When Zn3MoO5 (zinc molybdenum oxide) (P1, triclinic) is calculated with DFT-r2SCAN, the ΔE_f is -1.74 eV/atom. We ran r²SCAN+rVV10 on H2Si6CO11 (Cm) and found that its ΔE_f is -2.53 eV/atom.